r²SCAN predicts that the metal atom (of those within 4 Å) whose 1s level changes most at an O vacancy (charge +2) in amorphous 3:1:1 indium-gallium-zinc oxide (remark: such values missed their lab check, which had only other elements; a learned potential made the glass; some sites aren't minima in HSE06; some sites include a lasting rearrangement of the glass) has a mean absolute nuclear quadrupole coupling constant C_Q of indium-115 across 23 sites where that atom is indium of 292 MHz, a minimum magnitude of the ¹¹⁵In quadrupolar coupling constant C_Q over 23 In sites of 117 MHz, a magnitude of the ¹¹⁵In NQCC C_Q, highest of 23 In-occupied sites of 645 MHz, a 1σ scatter of absolute ¹¹⁵In C_Q values over 23 sites occupied by In of 119 MHz, a mean magnitude of the ¹¹⁵In quadrupolar coupling constant C_Q over the 8 sites coordinated by 4 O of 349 MHz and a mean magnitude of the ¹¹⁵In quadrupolar coupling constant C_Q over the 14 sites coordinated by 5 O of 269 MHz.
LAK on r2SCAN geometries gives a metal with a share of the trapped electrons at an O vacancy holding one H (charge -1; with two electrons trapped on metals) in indium zinc oxide (amorphous, 1 In per 1 Zn) (remark: such values missed their lab check, which had only other elements; a learned potential made the glass; most sites may ionize in a larger cell; some sites aren't minima in HSE06; most sites are probably less stable than at charge +1) a mean absolute nuclear quadrupole coupling constant C_Q of indium-115 across 20 sites where that atom is indium of 273 MHz, a minimum magnitude of the ¹¹⁵In quadrupolar coupling constant C_Q over 20 In sites of 56 MHz, a magnitude of the ¹¹⁵In NQCC C_Q, highest of 20 In-occupied sites of 533 MHz, a 1σ scatter of absolute ¹¹⁵In C_Q values over 20 sites occupied by In of 121 MHz, a mean magnitude of the ¹¹⁵In quadrupolar coupling constant C_Q over the 10 sites coordinated by 4 O of 268 MHz and a mean magnitude of the ¹¹⁵In quadrupolar coupling constant C_Q over the 4 sites coordinated by 5 O of 175 MHz.
r²SCAN predicts that the metal atom (of those within 4 Å) whose 1s level changes most at an O vacancy (charge +2) in amorphous In-Ga-Zn oxide (In:Ga:Zn = 2:1:2) (remark: such values missed their lab check, which had only other elements; a learned potential made the glass; some sites include a lasting rearrangement of the glass) has a mean absolute nuclear quadrupole coupling constant C_Q of indium-115 across 15 sites where that atom is indium of 318 MHz, a minimum magnitude of the ¹¹⁵In quadrupolar coupling constant C_Q over 15 In sites of 135 MHz, a magnitude of the ¹¹⁵In NQCC C_Q, highest of 15 In-occupied sites of 635 MHz, a 1σ scatter of absolute ¹¹⁵In C_Q values over 15 sites occupied by In of 118 MHz, a mean magnitude of the ¹¹⁵In quadrupolar coupling constant C_Q over the 6 sites coordinated by 4 O of 385 MHz and a mean magnitude of the ¹¹⁵In quadrupolar coupling constant C_Q over the 6 sites coordinated by 5 O of 294 MHz.
r²SCAN predicts that the metal atom (of those within 4 Å) whose 1s level changes most at an O vacancy (charge +2) in low-density non-crystalline InGaZnO4 (mass density 5.24 g/cm³) (remark: such values missed their lab check, which had only other elements; a learned potential made the glass; some sites aren't minima in HSE06; some sites include a lasting rearrangement of the glass) has a mean absolute nuclear quadrupole coupling constant C_Q of indium-115 across 6 sites where that atom is indium of 369 MHz, a minimum magnitude of the ¹¹⁵In quadrupolar coupling constant C_Q over 6 In sites of 263 MHz, a magnitude of the ¹¹⁵In NQCC C_Q, highest of 6 In-occupied sites of 665 MHz and a 1σ scatter of absolute ¹¹⁵In C_Q values over 6 sites occupied by In of 150 MHz.
HSE06 on r2SCAN geometries gives a metal with a share of the trapped electrons at interstitial H (charge -1; with two electrons trapped on metals) in amorphous In-Zn oxide (In:Zn = 2:1) (remark: such values missed their lab check, which had only other elements; a learned potential made the glass; most sites may ionize in a larger cell; some sites aren't minima in HSE06; most sites include a lasting rearrangement of the glass; most sites are probably less stable than at charge +1) a mean magnitude of the ¹¹⁵In quadrupolar coupling constant C_Q over the 7 sites coordinated by 5 O of 176 MHz.
r²SCAN gives the metal atom (of those within 4 Å) whose 1s level changes most at an O vacancy (charge +2) in amorphous 1:3:6 indium-gallium-zinc oxide (remark: such values missed their lab check, which had only other elements; a learned potential made the glass; most sites include a lasting rearrangement of the glass) a mean absolute nuclear quadrupole coupling constant C_Q of indium-115 across 6 sites where that atom is indium of 245 MHz, a minimum magnitude of the ¹¹⁵In quadrupolar coupling constant C_Q over 6 In sites of 125 MHz, a magnitude of the ¹¹⁵In NQCC C_Q, highest of 6 In-occupied sites of 310 MHz and a 1σ scatter of absolute ¹¹⁵In C_Q values over 6 sites occupied by In of 65 MHz.
HSE06 on r2SCAN geometries predicts that a metal with a share of the trapped electrons at an O vacancy (charge 0) in amorphous 4:1:1 indium-gallium-zinc oxide (remark: such values missed their lab check, which had only other elements; a learned potential made the glass; some sites may ionize in a larger cell; some sites aren't minima in HSE06; some sites include a lasting rearrangement of the glass) has a mean magnitude of the ¹¹⁵In quadrupolar coupling constant C_Q over the 7 sites coordinated by 5 O of 196 MHz.
LAK on r2SCAN geometries predicts that a metal with a share of the trapped electrons at interstitial H (charge -1; with two electrons trapped on metals) in amorphous 2:1:1 indium-gallium-zinc oxide (remark: such values missed their lab check, which had only other elements; a learned potential made the glass; most sites may ionize in a larger cell; some sites aren't minima in HSE06; most sites include a lasting rearrangement of the glass; most sites are probably less stable than at charge +1) has a mean magnitude of the ¹¹⁵In quadrupolar coupling constant C_Q over the 11 sites coordinated by 5 O of 247 MHz.
HSE06 on r2SCAN geometries predicts that a metal with a share of the trapped electrons at an O vacancy holding one H (charge -1; with two electrons trapped on metals) in amorphous 4:2:3 indium-gallium-zinc oxide (remark: such values missed their lab check, which had only other elements; a learned potential made the glass; most sites may ionize in a larger cell; some sites include a lasting rearrangement of the glass; most sites are probably less stable than at charge +1) has a mean magnitude of the ¹¹⁵In quadrupolar coupling constant C_Q over the 10 sites coordinated by 4 O of 249 MHz and a mean magnitude of the ¹¹⁵In quadrupolar coupling constant C_Q over the 5 sites coordinated by 5 O of 221 MHz.
LAK on r2SCAN geometries predicts that the metal atom (of those within 4 Å) whose 1s level changes most at an O vacancy (charge +2) in amorphous 3:2:1 indium-gallium-zinc oxide (remark: such values missed their lab check, which had only other elements; a learned potential made the glass; some sites aren't minima in HSE06; some sites include a lasting rearrangement of the glass) has a mean absolute nuclear quadrupole coupling constant C_Q of indium-115 across 18 sites where that atom is indium of 257 MHz, a minimum magnitude of the ¹¹⁵In quadrupolar coupling constant C_Q over 18 In sites of 181 MHz, a magnitude of the ¹¹⁵In NQCC C_Q, highest of 18 In-occupied sites of 339 MHz and a 1σ scatter of absolute ¹¹⁵In C_Q values over 18 sites occupied by In of 48 MHz.